crystal	symmetry	system	theory	density of states within about 0.4 eV of the Fermi level [states/eV per atom]
Al8 Hf3 Sc1	P3m1	-	AM05	0.420
As2 Cu1 O2 Y2 Zn1	P-4m2	-	r²SCAN	0.201
S3 Sc4 Se1	Cmmm	-	HSE12s	0.380
Sc1 Zn2 Zr1	Fm-3m	neutral scandium monovacancy (V_{Sc}), 32-site supercell	r²SCAN	0.780
Y2Rh2In	C2/m	-	HISS	0.455
Bi2 S1 Sc2 Sr2	I4/mmm	neutral sulfur monovacancy (V_{S}), 35-site supercell	r2SCAN+SOC	0.912
Cr4 Hf1 Ti1	F-43m	neutral hafnium-on-chromium antisite (Hf_{Cr}), 24-site supercell	HSE06	0.521
C1 Sb2 Sc2 Y2	I4/mmm	-	PBEsol	0.702